Calculated properties

amorphous InGaZnO4 with a low mass density of 5.53 g cm⁻³, O atom (bonded to 1 In, 1 Ga and 2 Zn; 3.51 Å from the defect) at interstitial H (charge +1; as a hydroxyl; nearest metals In at 2.6 Å, In at 2.6 Å, Ga at 2.8 Å, Zn at 3.1 Å and In at 3.1 Å) by HSE06 on r2SCAN geometries (remark: such values missed their lab check; a learned potential made the glass; includes a lasting rearrangement of the glass) → ¹⁷O NMR quadrupolar coupling parameter C_Q 3.29 MHz